Simulation summary

r²SCAN on HSE06 geometries predicts that La on Zr's site in monoclinic ZrO2 (P21/c) (charge +2, spin 3/2, about C1 symmetry, nucleus: Zr with 7 O at 2.01 to 2.35 Å, 6.66 Å from the atom with the most spin) (remark: a lower, rearranged state exists) has a ⁹¹Zr quadrupole coupling constant C_Q of -42.9 MHz and a net spin within the atom's Voronoi cell of -0.013 electrons.